Computed values

r²SCAN predicts that Sc5Cu4Ga (P4/mmm) has an elastic stiffness C11 of 135 GPa, an elastic stiffness C12 of 71.5 GPa, an elastic stiffness C13 of 75.1 GPa, an elastic stiffness C33 of 133 GPa, an elastic stiffness C44 of 58.3 GPa and an elastic stiffness C66 of 56.9 GPa.